DFT results

Crystal  Symmetry  Case  Functional  Longest distance from Ti to its first shell of neighbours [Å]  Strain normal to the (001) plane [%]
TiSi2O6  C2, #5  (001) biaxial strain, ε = +1.5%  PBE  1.818  -0.583